First-principles data

Formula	Case	Theory	Remark	Result
the reactant complex of the gas-phase protolysis WBr5 + CH3OH → W(CH3O)Br4 + HBr	doublet	ωB97X-D3(BJ)	-	W–Br separation for the bond that undergoes scission in the reaction 2.47 Å; Mayer bond order of the W–Br bond broken in the reaction 1.02; H–O separation for the bond that undergoes scission in the reaction 0.97 Å; Mayer bond order of the H–O bond broken in the reaction 0.92; distance between the W and O atoms that become bonded in the reaction 2.26 Å; Mayer bond order for the tungsten–oxygen bond established in the course of the reaction 0.36
amorphous oxide with a metal composition of In:Ga:Zn = 1:4:1	Ga atom (with a share of the trapped electrons; neighbours O at 1.83 and 1.95 Å; H at 2.14 Å; nearest metal In at 2.68 Å; 2.06 Å from the defect) at an O vacancy holding one H (charge -1; as H on metal; the missing O was bonded to 3 Ga; nearest metals Ga at 1.5 Å, Ga at 2.1 Å, Ga at 2.4 Å, Ga at 3.7 Å and Ga at 3.8 Å)	HSE06 on r²SCAN geometries	such values missed their lab check; a learned potential made the glass; metals trap two of the electrons, and in HSE06 such forms are almost never as stable as charge +1; the sign means little, as η is near 1	⁷¹Ga C_Q -44.8 MHz; quadrupole asymmetry parameter η 0.91
WS2 (2H polytype, P63/mmc) containing 7.7×10²⁰ F atoms per cm³ on 2.08% of its S lattice sites	bulk van der Waals crystal, ordered neutral dopants, lattice fixed at undoped-host r2SCAN+rVV10 values, m (Cs) site, without spin-orbit coupling	TASK on r²SCAN+rVV10 geometries	not checked against measurements; another form is close in energy, and other methods may prefer it	dopant-induced energy shift of the lowest level arising from conduction-band-edge splitting in the majority-spin channel -0.087 eV; spectral weight of the lowest CBM-derived majority-spin level 16 %; doping-induced shift of the second-lowest sublevel of the split conduction band edge (majority spin) 0.009 eV; share of spectral weight in the second-lowest sublevel of the split CBM, majority spin 64 %; doping-induced shift of the third-lowest level into which the conduction band edge splits, majority spin 0.154 eV; spectral weight of the third-lowest CBM-derived level (majority spin) 10 %
Ge(SiH3)2(OH)-SiH3 + H2SO5 reaction in water (Ge–Si bond oxidation, cluster model of SiGe)	microsolvated by 3 additional waters, 1 M etchant with its components preassociated, oxidation in a single step	PBE0-D3(BJ)/SMD//B3LYP-D4	this method missed its lab check; the change with temperature is unreliable; ωB97M-V's barriers for Ge and SiGe are far above those from measured etch rates	log₁₀(k_TST/s⁻¹) per bond (80 °C, [preassociated etchant] = 1 M) 1.3; log₁₀(k_TST/s⁻¹) per bond (130 °C, [preassociated etchant] = 1 M) 1.5